First-principles data

| compound | symmetry | system | functional | remark | result |
|---|---|---|---|---|---|
| Ti3Ir2NiGa3 | P-62m | (10-10) surface, 12.3 Å film | HSE06 | - | computed Eg 0.00 eV |
| RhPtNiGa | F-43m | - | HSE06 | doubtful: the cells may be in different spin or electronic states, so their differences needn't come from the stated change | DOS within ~0.2 eV of EF 0.655 states/eV per atom; spin polarization near the Fermi level -82.76 %; highest spin moment of any atom 1.118 μB |
| Au5Cu6Zn | Immm | - | PET-OMAD-S (machine-learned potential) | - | enthalpy of formation -0.08 eV/atom |
| TiAgAl2 | P4mm | neutral silver vacancy defect, cell size N_atoms = 32 | SG4 | - | DOS within ~0.4 eV of EF 0.568 states/eV per atom |
| Nb2Co3Cu | Ama2 | (110) facet, 8.5-Å-thick slab | vdW-DF2 | - | DOS within ~0.2 eV of EF 1.506 states/eV per atom; spin polarization near the Fermi level -9.22 %; highest spin moment of any atom 1.196 μB |
| YZrGe | - | film with its surfaces parallel to the (100) planes, film thickness ~8 Å, plane indexed on the ordered lattice | r2SCAN | - | DOS within ~0.2 eV of EF 0.944 states/eV per atom |
| SiN2 | Pa-3 | Ga substituting for Si, 1 in 8 | WC | - | computed largest energy gap near the Fermi level 4.550 eV; computed energy gap between occupied and unoccupied states 0.000 eV |
| Hf2RuSi2 | P4/mbm | neutral Ru-on-Si antisite, 30-atom cell, from the pure elements | BLYP | doubtful: it includes the strain energy of another functional's geometry | formation energy 1.74 eV |
| SrSnS2 | Pmn21 | (100) facet, 4.1-Å-thick slab | HISS | - | computed minimum direct energy gap 2.958 eV |
| ordered Zr0.5Ti1.5N | Amm2 | - | r2SCAN | - | length of lattice vector a 3.096 Å; unit-cell parameter b 6.999 Å; c lattice constant 7.329 Å; volumetric mass density 5.496 g/cm^3; mean nearest-neighbor separation 2.108 Å; shortest interatomic distance d_min 2.072 Å |
| SrZnBi2 | I4/mmm | neutral strontium vacancy defect, vs. pure elements, 32 atoms/cell | PBEsol | doubtful: it relaxed to a cell whose proportions differ from the given one's by over 8% | formation energy 2.81 eV |
| HfNbCS | P-6m2 | - | HSE06 | - | DOS within ~0.2 eV of EF 0.273 states/eV per atom |
| SrPdAgAs2 | P4/nmm | (100) facet, 8.8-Å-thick slab | vdW-DF | doubtful: it includes the strain energy of another functional's geometry | E_surf 0.77 J m-2 |
| Ga2Al2PSb3 | Pmm2 | - | r2SCAN+D3(BJ) | - | enthalpy of formation -0.29 eV/atom |
| CaAu2GaAl | I-4m2 | - | SevenNet-0 (machine-learned potential) | - | lowest optical phonon frequency at Γ (imaginary shown as negative) 11.95 cm^-1 |
| CaMn2NP | - | (100) film, about 7 Å thick (on the ordered crystal's own axes), with Fe for the outermost Mn | PBEsol | - | highest spin moment of any atom 0.836 μB |